SnGaMg14 [#38], neutral magnesium vacancy defect (site 6 of 7), 32-atom cell | HSEsol | density of states within about 0.4 eV of the Fermi level 0.334 states/eV per atom
Hf3ScTe8 [#12] | optB88-vdW | density of states within about 0.4 eV of the Fermi level 0.280 states/eV per atom
Ir4NbLa2Ge3 [#115], neutral lanthanum vacancy defect, 30-atom cell | BLYP | density of states within about 0.4 eV of the Fermi level 0.634 states/eV per atom
ZnCo2Zr [#123], zinc-site cadmium, 1 in 8 | hybrid DFT (HSE06) | density of states within about 0.4 eV of the Fermi level 0.183 states/eV per atom
BiSn3Ag4Ba2 [#115] | DFT-PBEsol | density of states within about 0.4 eV of the Fermi level 0.447 states/eV per atom
Sc2IrPd3Si4 [C222], Ni substituting for Pd (4-fold site), 1 in 9 | DFT (r2SCAN) | density of states within about 0.4 eV of the Fermi level 0.417 states/eV per atom
rutile VO2 | TM | density of states within about 0.4 eV of the Fermi level 0.478 states/eV per atom | spin polarisation near the Fermi level 92.86 % | largest spin moment on one atom 1.051 μB
Al4Ni2CoIr [#166], neutral cobalt-on-nickel antisite defect, 32-atom cell | DFT (r2SCAN) | density of states within about 0.4 eV of the Fermi level 0.303 states/eV per atom | spin polarisation near the Fermi level -4.19 % | net spin moment of the cell 8.205 μB | largest spin moment on one atom 1.282 μB
Zr2Si [#140] | r2SCAN+SOC | density of states within about 0.4 eV of the Fermi level 0.529 states/eV per atom
Ru12Sc2P7 [#174], phosphorus-site selenium (7-fold site), 1 in 14 | BLYP | density of states within about 0.4 eV of the Fermi level 0.491 states/eV per atom
Ni7Mo [#225], molybdenum-site lead, 1 in 4 | hybrid DFT (HSE06) | density of states within about 0.4 eV of the Fermi level 0.443 states/eV per atom | spin polarisation near the Fermi level 28.56 % | net spin moment of the cell 19.47 μB | largest spin moment on one atom 1.212 μB
Zr3Ge [#82], zirconium-site niobium (13-fold site), 8.33% Nb | r2SCAN+rVV10 | density of states within about 0.4 eV of the Fermi level 0.870 states/eV per atom